Compound, Space group, Functional, Real part of the dielectric function at 633 nm, ε2 at 633 nm
Ba2AgGa, P4/mmm, DFT (r2SCAN), -3.2, 7.3
Ba8PdAu4, "R-3m, rhombohedral", DFT (r2SCAN), -6.1, 8.2
L21 HoAg2In, -, DFT (r2SCAN), 0.41, 23
Mg2Ag2Al, "C2/c, monoclinic", DFT (r2SCAN), -8.5, 31
BaPd2SnSe4, I-42m, r2SCAN+rVV10, 4.3, 7.1
RhPtGa2, P4/mmm, DFT (r2SCAN), 0.66, 12
ZnC, "P63/mmc, hexagonal", r2SCAN+rVV10, -1.7, 6.4
MnPd4Pt, Cmmm, DFT (r2SCAN), -11, 21
SrPdCuAl, "R3m, rhombohedral", DFT (r2SCAN), -7.3, 4.8
TiRhIrAl, F-43m, DFT (r2SCAN), 11, 21
CrMnCo2, "P4/mmm, tetragonal", DFT (r2SCAN), 12, 38
Nb15Ru, "Pm-3m, cubic", DFT (r2SCAN), -4.0, 26
Mg4Pt2GeSi, "P-6m2, hexagonal", DFT (r2SCAN), 6.9, 19
Rh5Ga2Al, "Pbam, orthorhombic", DFT (r2SCAN), -3.1, 29
Mg4IrGe, "C2/c, monoclinic", DFT (r2SCAN), -0.58, 21
Hf2TiRh9, P4/mmm, DFT (r2SCAN), -3.8, 27
Pd4Au3, "Immm, orthorhombic", DFT (r2SCAN), -9.4, 17
Er2Au2Sn, "P42/mnm, tetragonal", DFT (r2SCAN), 0.68, 23
Ni2IrCu2Zn2, "C2/m, monoclinic", DFT (r2SCAN), -10, 24
Ba3Ta2N5F2, "I4/mmm, tetragonal", DFT (r2SCAN), 7.5, 1.4
TaNi4Ir, F-43m, DFT (r2SCAN), -2.4, 31
Hf3Rh2Au3, "P-62m, hexagonal", DFT (r2SCAN), -1.2, 16
YTa2B6, "P6/mmm, hexagonal", DFT (r2SCAN), -0.38, 15
NiRu3P8, "P2/m, monoclinic", DFT (r2SCAN), 19, 10
La3MgPt, "C2/m, monoclinic", DFT (r2SCAN), -11, 18
VCo8, "I4/mmm, tetragonal", DFT (r2SCAN), -8.9, 26
Zr4Au2In5, "P2/m, monoclinic", DFT (r2SCAN), 1.6, 22
SrLaPd, "Cmcm, orthorhombic", r2SCAN+rVV10, -5.2, 11
Sc2VC2, "C2/c, monoclinic", DFT (r2SCAN), 5.9, 8.5
Cu3Au3Al2, "Immm, orthorhombic", DFT (r2SCAN), -15, 8.6
SnTe, "P63/mmc, hexagonal", r2SCAN+rVV10, 17, 39
Y3Au4Al4, "Immm, orthorhombic", DFT (r2SCAN), -6.2, 10